{"compound": "(-111) surface of monoclinic HfO2, bare at first, then loaded with 10.7 HF per nm²", "system": "reaction HF(g) → HF(surface, split or whole), 1.31 nm² cell", "method": "RPBE//r2SCAN+rVV10", "remark": "not checked against measurements; a rebuilt layer, which a real surface needn't reach", "average ΔE of reaction over the coverage range from zero to the present coverage [eV]": -0.95, "mean differential reaction energy over the coverage step from 6.9 per nm² to this coverage [eV]": -0.46}